DFT (r2SCAN) run on K3NCl6 in C2/m finished: ρ = 1.92 g cm⁻³, cohesive energy = 2.90 eV/atom
r2SCAN+rVV10 run on molybdenum telluride (MoTe2) in P31m finished: ρ = 7.47 g cm⁻³, energy above the lowest-energy combination of other phases = 138 meV/atom, cohesive energy = 3.84 eV/atom, DOS at EF = 0.22 per eV per atom [experimental value: MoTe2 (P63/mmc): cohesive energy = 4.05 eV per atom (heats of formation); MoTe2 (hexagonal, P63/mmc): density = 7.7 g/cm³ (298 K)]
DFT (r2SCAN) run on ThGe2 in Cmmm finished: ρ = 8.88 g cm⁻³, energy above the lowest-energy combination of other phases = -50 meV/atom, cohesive energy = 5.24 eV/atom, DOS at EF = 0.32 per eV per atom [experimental value: ThGe2 (ZrSi2 type, Cmcm): density = 8.64 g/cm³ (pycnometry)]
r2SCAN+rVV10 run on HfCu3Te3I in R3m finished: ρ = 6.76 g cm⁻³, energy above the lowest-energy combination of other phases = 68 meV/atom, cohesive energy = 3.92 eV/atom
DFT (PBEsol) run on intermetallic ThPt5Sn in R-3m finished: ρ = 17.28 g cm⁻³, DOS at EF = 0.44 per eV per atom
r2SCAN+U run on lithium iron chromium oxide (Li4FeCr3O8) in P-4m2 finished: ρ = 4.42 g cm⁻³, energy above the lowest-energy combination of other phases = 27 meV/atom
hybrid DFT (HSE06) run on Cu2GeTe3 in Imm2 finished: ρ = 5.95 g cm⁻³, energy above the lowest-energy combination of other phases = -6 meV/atom [experimental value: Cu2GeTe3 (phase not stated): density = 5.92 g/cm³]
r2SCAN+D4 run on Y2H5Cl in R3m finished: ρ = 3.65 g cm⁻³, energy above the lowest-energy combination of other phases = 58 meV/atom
r2SCAN+U run on lanthanum bismuth nickel oxide (LaBiNi2O6) in P21/m finished: ρ = 7.95 g cm⁻³, energy above the lowest-energy combination of other phases = 39 meV/atom
DFT (r2SCAN) run on zirconium titanium boride (Zr6Ti7B16) in Immm finished: ρ = 5.39 g cm⁻³, energy above the lowest-energy combination of other phases = 79 meV/atom, cohesive energy = 6.57 eV/atom, DOS at EF = 0.45 per eV per atom
DFT (r2SCAN) run on NaBr2 in C2/m finished: ρ = 3.31 g cm⁻³, energy above the lowest-energy combination of other phases = 26 meV/atom
r2SCAN+rVV10 run on Na2OsSbO6 in R32 finished: ρ = 6.79 g cm⁻³, energy above the lowest-energy combination of other phases = 52 meV/atom, cohesive energy = 4.68 eV/atom
r2SCAN+rVV10 run on Pt2GeSiTe2 in P-1 finished: ρ = 9.88 g cm⁻³, energy above the lowest-energy combination of other phases = 18 meV/atom, cohesive energy = 4.88 eV/atom, DOS at EF = 0.024 per eV per atom
DFT (r2SCAN) run on B1 TaC finished: ρ = 14.43 g cm⁻³, cohesive energy = 8.47 eV/atom, DOS at EF = 0.30 per eV per atom [experimental value: density = 14.3 g/cm³ (298 K), cohesive energy = 8.485 eV per atom (NaCl-type)]
DFT (r2SCAN) run on intermetallic CaPtSn in Pnma finished: ρ = 8.75 g cm⁻³, energy above the lowest-energy combination of other phases = -81 meV/atom, cohesive energy = 4.68 eV/atom, DOS at EF = 0.38 per eV per atom
vdW-DF3-opt2 run on AlSiTe3 in P-31m finished: ρ = 5.04 g cm⁻³, energy above the lowest-energy combination of other phases = -35 meV/atom
DFT (r2SCAN) run on sodium iron chromium sulfide (Na2FeCrS4) in P2/m finished: ρ = 3.24 g cm⁻³, cohesive energy = 3.81 eV/atom
DFT (PBE) run on barium lanthanum chromium telluride (BaLa2CrTe5) in I4/mcm finished: ρ = 6.08 g cm⁻³, energy above the lowest-energy combination of other phases = 109 meV/atom, cohesive energy = 4.18 eV/atom, DOS at EF = 0.55 per eV per atom
DFT (r2SCAN) run on vacancy-ordered double perovskite Cs2SnCl6 in Fm-3m finished: ρ = 3.44 g cm⁻³, cohesive energy = 3.18 eV/atom
DFT (r2SCAN) run on quaternary Heusler VMnCoAl in F-43m finished: ρ = 6.92 g cm⁻³, energy above the lowest-energy combination of other phases = 91 meV/atom, cohesive energy = 4.36 eV/atom
r2SCAN+rVV10 run on NaLaS2 in R-3m finished: ρ = 3.74 g cm⁻³, energy above the lowest-energy combination of other phases = -43 meV/atom, cohesive energy = 5.01 eV/atom
DFT (PBE) run on tetragonal TlInTe2 in I4/mcm finished: ρ = 6.87 g cm⁻³, cohesive energy = 2.66 eV/atom
r2SCAN+rVV10 run on GaZnSbTe in P3m1 finished: ρ = 5.63 g cm⁻³, energy above the lowest-energy combination of other phases = 16 meV/atom, cohesive energy = 2.86 eV/atom
r2SCAN+rVV10 run on cesium sodium tin selenide (CsNaSn2Se5) in Cc finished: ρ = 4.71 g cm⁻³, energy above the lowest-energy combination of other phases = 40 meV/atom, cohesive energy = 3.28 eV/atom
r2SCAN+rVV10 run on potassium thallium chloride (KTl3Cl4) in Pm-3m finished: ρ = 5.18 g cm⁻³, energy above the lowest-energy combination of other phases = 29 meV/atom, cohesive energy = 3.11 eV/atom
DFT (r2SCAN) run on GdNiO3 in Pnma finished: ρ = 8.17 g cm⁻³, energy above the lowest-energy combination of other phases = -66 meV/atom, cohesive energy = 5.90 eV/atom, DOS at EF = 0.11 per eV per atom
DFT (r2SCAN) run on potassium lanthanum niobium oxide (KLa2NbO6) in P21/c finished: ρ = 5.42 g cm⁻³, energy above the lowest-energy combination of other phases = 83 meV/atom, cohesive energy = 6.43 eV/atom
r2SCAN+rVV10 run on SrCs2ICl3 in Pbcm finished: ρ = 3.41 g cm⁻³, energy above the lowest-energy combination of other phases = 36 meV/atom, cohesive energy = 3.69 eV/atom
DFT (r2SCAN) run on ThCuAsO in P4/nmm finished: ρ = 9.66 g cm⁻³, energy above the lowest-energy combination of other phases = -61 meV/atom, cohesive energy = 6.00 eV/atom, DOS at EF = 0.03 per eV per atom
DFT (r2SCAN) run on Cs3IO5 in Cmcm finished: ρ = 5.05 g cm⁻³, energy above the lowest-energy combination of other phases = -59 meV/atom, cohesive energy = 3.19 eV/atom
DFT (PBE) run on rhombohedral As finished: ρ = 5.47 g cm⁻³, energy above the lowest-energy combination of other phases = 0 meV/atom, cohesive energy = 2.97 eV/atom, DOS at EF = 0.11 per eV per atom [experimental value: density = 5.73 g/cm³ (grey, 293 K), cohesive energy = 302.5 kJ/mol]
r2SCAN+U run on calcium iron oxide (Ca2Fe2O5) in Pmmm finished: ρ = 4.15 g cm⁻³ [experimental value: Ca2Fe2O5 (Pnma): density = 4.01 g/cm³]